Simulation summary

crystal & symmetry & lab value & method & cohesive energy from auxiliary-field quantum Monte Carlo [eV/atom] & fraction of the cohesive energy due to electron correlation [%] \\
\hline
Zn2PN3 & Cmc21 & - & AFQMC on cohesion (with the RPA's size correction) & 4.02 & 51 \\
FeSi-type ruthenium monosilicide & P213 & - & AFQMC on cohesion (with the RPA's size correction) & 6.48 & 74 \\
chalcopyrite CuGaTe2 & I-42d & cohesive energy 3.239 eV per atom (heat of atomization) & AFQMC on cohesion (with the RPA's size correction) & 3.206 & 52 \\
CsLi2Sb & Fm-3m & - & AFQMC on cohesion (with the RPA's size correction) & 2.19 & 56 \\
Ga2SbP & I-42d & - & AFQMC on cohesion (with the RPA's size correction) & 3.40 & 50.6 \\
Ag2CdBr4 & I-42m & - & AFQMC on cohesion (with the RPA's size correction) & 2.48 & 37.9 \\
thortveitite-type indium germanate & C2/m & - & AFQMC on cohesion (with the RPA's size correction) & 4.833 & 41 \\
MgCdSe2 & P-4m2 & - & AFQMC on cohesion (with the RPA's size correction) & 3.08 & 33.1 \\
ZrGe2O6 & P-31m & - & AFQMC on cohesion (with the RPA's size correction) & 5.893 & 38 \\
BaNb2O3(PO4)2 & R-3m & - & AFQMC on cohesion (with the RPA's size correction) & 6.15 & 38 \\
ZnGeAsP & I212121 & - & AFQMC on cohesion (with the RPA's size correction) & 3.193 & 54 \\
GePN3 & P21 & - & AFQMC on cohesion (with the RPA's size correction) & 4.675 & 51 \\